DFT results

formula  symmetry  method  result
NiRu2IrAl4  R-3m  r2SCAN meta-GGA  electrons per atom (filled shells, Al 3p) 2.1; band centre from the Fermi level (filled shells, Al 3p) -4.44 eV
Al₄La₂Pt₃Si₂  Cmmm  r2SCAN meta-GGA  electrons per atom (filled shells, La 5d) 2.1; band centre from the Fermi level (filled shells, La 5d) -2.60 eV; electrons per atom (filled shells, La 4f) 0.2; band centre from the Fermi level (filled shells, La 4f) -1.99 eV; electrons per atom (filled shells, Pt 5d) 9.0; band centre from the Fermi level (filled shells, Pt 5d) -4.00 eV
B₂Ca₂GeO₇  P4̄2₁m  r2SCAN meta-GGA  electrons per atom (filled shells, Ge 4s) 0.6; band centre from the valence band top (filled shells, Ge 4s) -7.76 eV; electrons per atom (filled shells, Ge 4p) 1.0; band centre from the valence band top (filled shells, Ge 4p) -4.63 eV; electrons per atom (filled shells, B 2p) 1.0; band centre from the valence band top (filled shells, B 2p) -4.81 eV
Ca₄Ga₂Mg  R3̄m  r2SCAN meta-GGA  electrons per atom (filled shells, Ga 4s) 1.6; band centre from the Fermi level (filled shells, Ga 4s) -5.61 eV; electrons per atom (filled shells, Ga 4p) 3.8; band centre from the Fermi level (filled shells, Ga 4p) -0.93 eV
CuGaICl3  P1  r2SCAN+rVV10  electrons per atom (filled shells, Cu 3d) 9.8; band centre from the valence band top (filled shells, Cu 3d) -0.53 eV; electrons per atom (filled shells, Ga 4s) 0.9; band centre from the valence band top (filled shells, Ga 4s) -9.00 eV; electrons per atom (filled shells, Ga 4p) 1.6; electrons per atom (filled shells, I 5p) 5.2
Ir₂La₄Se  R3̄m  r2SCAN+rVV10  electrons per atom (filled shells, La 5d) 2.0; band centre from the Fermi level (filled shells, La 5d) -2.53 eV; electrons per atom (filled shells, La 4f) 0.2; band centre from the Fermi level (filled shells, La 4f) -2.33 eV; electrons per atom (filled shells, Ir 5d) 8.0; band centre from the Fermi level (filled shells, Ir 5d) -2.64 eV
As₂Cu₃O₈  P1̄  r2SCAN meta-GGA  electrons per atom (filled shells, O 2p) 5.0; band centre from the valence band top (filled shells, O 2p) -3.51 eV
C₃Co₃Mn₄Y₂  C2/c  r2SCAN meta-GGA  electrons per atom (filled shells, Y 4d) 2.3; band centre from the Fermi level (filled shells, Y 4d) -3.10 eV; electrons per atom (filled shells, Mn 3d) 5.7; band centre from the Fermi level (filled shells, Mn 3d) -2.81 eV; electrons per atom (filled shells, Co 3d) 7.7; band centre from the Fermi level (filled shells, Co 3d) -2.60 eV
AlIr₄  I4/m  r2SCAN meta-GGA  electrons per atom (filled shells, Ir 5d) 7.9; band centre from the Fermi level (filled shells, Ir 5d) -3.70 eV; electrons per atom (filled shells, Al 3p) 2.3; band centre from the Fermi level (filled shells, Al 3p) -4.94 eV
Ce3N2Te2  C2/m  r2SCAN meta-GGA  electrons per atom (filled shells, Te 5s) 1.7; band centre from the Fermi level (filled shells, Te 5s) -11.13 eV; electrons per atom (filled shells, Te 5p) 4.5; band centre from the Fermi level (filled shells, Te 5p) -2.71 eV
LaY2HfN4  P2/m  r2SCAN meta-GGA  electrons per atom (filled shells, La 5d) 1.6; band centre from the Fermi level (filled shells, La 5d) -3.52 eV; electrons per atom (filled shells, La 4f) 0.2; band centre from the Fermi level (filled shells, La 4f) -2.81 eV; electrons per atom (filled shells, Y 4d) 1.5; band centre from the Fermi level (filled shells, Y 4d) -3.33 eV
N₆ScY₅  C2/m  r2SCAN meta-GGA  electrons per atom (filled shells, Y 4d) 1.4; band centre from the valence band top (filled shells, Y 4d) -2.08 eV; electrons per atom (filled shells, Sc 3d) 1.3; band centre from the valence band top (filled shells, Sc 3d) -1.89 eV; electrons per atom (filled shells, N 2p) 4.2; band centre from the valence band top (filled shells, N 2p) -1.86 eV
BiGaTe  Pm  r2SCAN+rVV10  electrons per atom (filled shells, Bi 6s) 1.8; band centre from the valence band top (filled shells, Bi 6s) -10.38 eV; electrons per atom (filled shells, Bi 6p) 3.1; band centre from the valence band top (filled shells, Bi 6p) -2.02 eV; electrons per atom (filled shells, Ga 4s) 1.2; band centre from the valence band top (filled shells, Ga 4s) -6.48 eV
Mo₂PtTa₃  P4/mmm  r2SCAN meta-GGA  electrons per atom (filled shells, Ta 5d) 3.8; band centre from the Fermi level (filled shells, Ta 5d) -2.66 eV; electrons per atom (filled shells, Mo 4d) 5.4; band centre from the Fermi level (filled shells, Mo 4d) -2.27 eV; electrons per atom (filled shells, Pt 5d) 8.8; band centre from the Fermi level (filled shells, Pt 5d) -4.48 eV
RaGd2PdO5  P4/mbm  r2SCAN meta-GGA  electrons per atom (filled shells, O 2p) 5.0; band centre from the valence band top (filled shells, O 2p) -2.43 eV
S₈SrW₆  R3̄  r2SCAN meta-GGA  electrons per atom (filled shells, W 5d) 5.0; band centre from the Fermi level (filled shells, W 5d) -2.83 eV; electrons per atom (filled shells, S 3p) 4.6; band centre from the Fermi level (filled shells, S 3p) -4.10 eV
O₆Pr₆S₇Ti₂  P2₁/m  r2SCAN meta-GGA  electrons per atom (filled shells, S 3p) 4.7; band centre from the valence band top (filled shells, S 3p) -1.84 eV
CdC₂O₂N₂H₆I₂  P1̄  r2SCAN+rVV10  electrons per atom (filled shells, Cd 4d) 10; band centre from the valence band top (filled shells, Cd 4d) -7.50 eV; electrons per atom (filled shells, C 2p) 2.1; band centre from the valence band top (filled shells, C 2p) -6.77 eV; electrons per atom (filled shells, O 2p) 4.7; band centre from the valence band top (filled shells, O 2p) -4.17 eV
N₄SnSr₄  P1̄  r2SCAN meta-GGA  electrons per atom (filled shells, Sn 5s) 1.1; band centre from the valence band top (filled shells, Sn 5s) -7.53 eV; electrons per atom (filled shells, Sn 5p) 1.5; band centre from the valence band top (filled shells, Sn 5p) -2.57 eV; electrons per atom (filled shells, N 2p) 4.6; band centre from the valence band top (filled shells, N 2p) -1.18 eV
C₂₀H₁₅FN₂O₂  P1̄  r2SCAN+rVV10  electrons per atom (filled shells, N 2p) 3.4; band centre from the valence band top (filled shells, N 2p) -4.16 eV; electrons per atom (filled shells, F 2p) 5.2; band centre from the valence band top (filled shells, F 2p) -6.52 eV
C₇H₈BNO₂  P2₁2₁2₁  r2SCAN+rVV10  electrons per atom (filled shells, O 2p) 4.7; band centre from the valence band top (filled shells, O 2p) -2.77 eV; electrons per atom (filled shells, N 2p) 3.4; band centre from the valence band top (filled shells, N 2p) -5.49 eV
Ba2UNbO6  C2/m  r2SCAN+U  electrons per atom (filled shells, Nb 4d) 2.8; band centre from the Fermi level (filled shells, Nb 4d) -5.52 eV; electrons per atom (filled shells, O 2p) 4.9; band centre from the Fermi level (filled shells, O 2p) -5.51 eV
CaRh₃Ta₂  P4/mmm  r2SCAN meta-GGA  electrons per atom (filled shells, Ta 5d) 3.8; band centre from the Fermi level (filled shells, Ta 5d) -3.57 eV; electrons per atom (filled shells, Rh 4d) 8.3; band centre from the Fermi level (filled shells, Rh 4d) -3.32 eV
BiGa₂Rh₅Y₂  P4/mbm  r2SCAN meta-GGA  electrons per atom (filled shells, Y 4d) 1.9; band centre from the Fermi level (filled shells, Y 4d) -2.97 eV; electrons per atom (filled shells, Rh 4d) 8.4; band centre from the Fermi level (filled shells, Rh 4d) -2.61 eV; electrons per atom (filled shells, Ga 4s) 1.1; band centre from the Fermi level (filled shells, Ga 4s) -7.70 eV
NiO₆TeZr  P3̄1c  r2SCAN+U  electrons per atom (filled shells, Te 5p) 1.2; band centre from the valence band top (filled shells, Te 5p) -5.48 eV; electrons per atom (filled shells, O 2p) 5.0; band centre from the valence band top (filled shells, O 2p) -2.46 eV
B₃Ir₇Zn₅  Pmma  r2SCAN meta-GGA  electrons per atom (filled shells, Ir 5d) 8.2; band centre from the Fermi level (filled shells, Ir 5d) -3.23 eV; electrons per atom (filled shells, Zn 3d) 10; band centre from the Fermi level (filled shells, Zn 3d) -7.31 eV; electrons per atom (filled shells, B 2p) 2.6; band centre from the Fermi level (filled shells, B 2p) -5.43 eV
C₂₂H₁₂Cl₂  P2₁/c  r2SCAN+rVV10  electrons per atom (filled shells, C 2p) 3.0; electrons per atom (filled shells, H 1s) 0.7; band centre from the valence band top (filled shells, H 1s) -6.87 eV; electrons per atom (filled shells, Cl 3p) 5.1; band centre from the valence band top (filled shells, Cl 3p) -4.64 eV
VPO₄·H₂O  C2/c  r2SCAN+U  electrons per atom (filled shells, V 3d) 3.1; band centre from the valence band top (filled shells, V 3d) -2.08 eV; electrons per atom (filled shells, H 1s) 0.4; band centre from the valence band top (filled shells, H 1s) -8.94 eV; electrons per atom (filled shells, P 3p) 1.0; band centre from the valence band top (filled shells, P 3p) -6.37 eV
Cs₂H₆HgZn₂  P1̄  r2SCAN meta-GGA  electrons per atom (filled shells, H 1s) 1.6; band centre from the valence band top (filled shells, H 1s) -2.08 eV
Cr₂MnO₆Zn  R3  r2SCAN+U  electrons per atom (filled shells, Zn 3d) 9.9; band centre from the valence band top (filled shells, Zn 3d) -5.10 eV; electrons per atom (filled shells, Mn 3d) 4.8; band centre from the valence band top (filled shells, Mn 3d) -4.50 eV; electrons per atom (filled shells, Cr 3d) 4.1; band centre from the valence band top (filled shells, Cr 3d) -2.31 eV
CuGe₄Ni₂  R3̄m  r2SCAN meta-GGA  electrons per atom (filled shells, Ni 3d) 8.9; band centre from the Fermi level (filled shells, Ni 3d) -2.66 eV; electrons per atom (filled shells, Cu 3d) 9.7; band centre from the Fermi level (filled shells, Cu 3d) -3.56 eV; electrons per atom (filled shells, Ge 4s) 1.5; band centre from the Fermi level (filled shells, Ge 4s) -8.86 eV
La2AuGaAl6  P4mm  r2SCAN meta-GGA  electrons per atom (filled shells, La 5d) 2.2; band centre from the Fermi level (filled shells, La 5d) -2.54 eV; electrons per atom (filled shells, La 4f) 0.2; band centre from the Fermi level (filled shells, La 4f) -1.66 eV; electrons per atom (filled shells, Au 5d) 9.5; band centre from the Fermi level (filled shells, Au 5d) -5.92 eV